## orthorhombic IrO4Ru in Cmmm, no. 65
DFT (PBE) results
average bond length from Ir to its 6 closest atoms: 2.000 Å